Calculated properties

BiGa2AlSe6 (C2/c), at 300 K
functional: r²SCAN+rVV10
lattice contribution to the thermal conductivity parallel to a: 0.67 W/(m K)
LTC along the b-axis: 0.92 W/(m K)
lattice thermal conductivity along the c axis: 1.4 W/(m K)

orthorhombic InScBa2S5 (Cmc21, No. 36), 300 K
functional: r²SCAN+rVV10
lattice thermal conductivity: 2.2 W/(m K)
lattice thermal conductivity without isotope scattering: 2.2 W/(m K)
lattice thermal conductivity at a grain size of 100 nm: 1.5 W/(m K)
thermal diffusivity due to phonons: 1.4 mm²/s
CV/V: 1.51 MJ/(m³ K)
anharmonic phonon linewidth as a percentage of phonon frequency (weighted by heat capacity): 2.1

monoclinic PdCoY2O6 (P21/c, No. 14), 600 K
functional: r²SCAN+U
lattice contribution to the thermal conductivity parallel to a: 2.8 W/(m K)
LTC along the b-axis: 3.2 W/(m K)
lattice thermal conductivity along the c axis: 2.7 W/(m K)

MgPtO3 (R3c), at 600 K
functional: r2SCAN
lattice thermal conductivity: 16 W/(m K)
lattice thermal conductivity without isotope scattering: 16 W/(m K)
lattice thermal conductivity at a grain size of 100 nm: 9.8 W/(m K)
thermal diffusivity due to phonons: 4.5 mm²/s
CV/V: 3.60 MJ/(m³ K)
anharmonic phonon linewidth as a percentage of phonon frequency (weighted by heat capacity): 1.4

K2CuP (Cmcm), at 300 K
functional: r²SCAN+rVV10
lattice contribution to the thermal conductivity parallel to a: 2.0 W/(m K)
LTC along the b-axis: 1.8 W/(m K)
lattice thermal conductivity along the c axis: 2.3 W/(m K)

LaSc3S6 (P21/m), at 300 K
functional: r2SCAN
lattice contribution to the thermal conductivity parallel to a: 1.9 W/(m K)
LTC along the b-axis: 4.3 W/(m K)
lattice thermal conductivity along the c axis: 2.9 W/(m K)

danburite (CaSi2B2O8), 300 K
functional: r2SCAN
lattice contribution to the thermal conductivity parallel to a: 7.7 W/(m K)
LTC along the b-axis: 6.8 W/(m K)
lattice thermal conductivity along the c axis: 6.3 W/(m K)

MgCdSe2 (Pmc21), at 300 K
functional: r²SCAN+rVV10
lattice thermal conductivity: 5.2 W/(m K)
lattice thermal conductivity without isotope scattering: 5.4 W/(m K)
lattice thermal conductivity at a grain size of 100 nm: 2.9 W/(m K)
thermal diffusivity due to phonons: 3.7 mm²/s
CV/V: 1.43 MJ/(m³ K)
anharmonic phonon linewidth as a percentage of phonon frequency (weighted by heat capacity): 1.2

rhombohedral PrRbS2 (R-3m, No. 166), 600 K
functional: r²SCAN+rVV10
lattice thermal conductivity: 1.7 W/(m K)
lattice thermal conductivity without isotope scattering: 1.7 W/(m K)
lattice thermal conductivity at a grain size of 100 nm: 1.4 W/(m K)
thermal diffusivity due to phonons: 1.3 mm²/s
CV/V: 1.38 MJ/(m³ K)
anharmonic phonon linewidth as a percentage of phonon frequency (weighted by heat capacity): 4.3

Mo3Se4 (R-3), at 600 K
functional: r2SCAN
remark: metallic, and in good metals electrons carry most of the heat; the lattice part leaves out scattering by electrons, so may be too high
lattice contribution to the thermal conductivity parallel to a: 1.8 W/(m K)
LTC along the b-axis: 1.8 W/(m K)
lattice thermal conductivity along the c axis: 2.0 W/(m K)

rhombohedral MoSc3O6 (R-3, No. 148), 600 K
functional: r²SCAN+U
lattice contribution to the thermal conductivity parallel to a: 6.0 W/(m K)
LTC along the b-axis: 6.0 W/(m K)
lattice thermal conductivity along the c axis: 6.2 W/(m K)

24R-SiC (R3m), at 600 K
functional: r2SCAN
lattice thermal conductivity: 140 W/(m K)
lattice thermal conductivity without isotope scattering: 150 W/(m K)
lattice thermal conductivity at a grain size of 100 nm: 61 W/(m K)
thermal diffusivity due to phonons: 42 mm²/s
CV/V: 3.33 MJ/(m³ K)
anharmonic phonon linewidth as a percentage of phonon frequency (weighted by heat capacity): 0.38